## V4Mn7NiGa4 (P-43m)
BEEF-vdW results
remark: doubtful
net moment: 0.51 μB/atom

## Cd5Zn2Se3Te4 (P1), neutral Te vacancy (site 1 of 4), 28-atom cell, from the pure elements
DFT-PBEsol results
defect formation energy: 2.55 eV

## cubic Y6In2CO (Fm-3m, no. 225), neutral In-on-Y antisite, 30-atom cell
DFT-HSE06 results
density of states within about 0.4 eV of the Fermi level: 0.357 states/eV per atom

## monoclinic CuAgSn2Zn2Mn2Se8 (C2, no. 5)
DFT-r2SCAN results
density of states within about 0.4 eV of the Fermi level: 0.190 states/eV per atom
spin polarisation near the Fermi level: -9.99 %
largest spin moment on one atom: 4.220 μB

## monoclinic ScNi8P2 (C2/m, no. 12), (001)-oriented surface, 6.7 Å film
DFT-PBEsol results
surface energy: 2.17 J/m2

## rhombohedral Ta7Cr6 (R-3m, no. 166), (10-11)-oriented surface, 4.2 Å film
DFT-PBEsol results
density of states within about 0.2 eV of the Fermi level: 1.383 states/eV per atom

## AuCd-type MoPt, (110)-oriented surface, 5.8 Å film
DFT-HSE06 results
computed band gap: 0.00 eV

## tetragonal Fe6PtPdNi2 (P4mm, no. 99), (110)-oriented surface, 3.7 Å film
AM05 results
work function: 4.39 eV

## tetragonal TaAgPdCu (P4/nmm, no. 129)
DFT-PBEsol results
density of states within about 0.4 eV of the Fermi level: 0.506 states/eV per atom

## monoclinic Lu5Ir2 (C2/c, no. 15), (110)-oriented surface, 11.6 Å film
BLYP results
density of states within about 0.2 eV of the Fermi level: 0.871 states/eV per atom

## tetragonal FrNa2AsS4 (I-42m, no. 121), (100)-oriented surface, 3.6 Å film
PET-MAD-S 1.6 (machine-learned potential) results
surface energy: 0.30 J/m2

## orthorhombic In3GaAs3Sb (Pmm2, no. 25), Ge-for-As substitution (next to 2 Ga and 2 In), 1 in 12
DFT-HSE06 results
remark: doubtful
substitution energy: 1.38 eV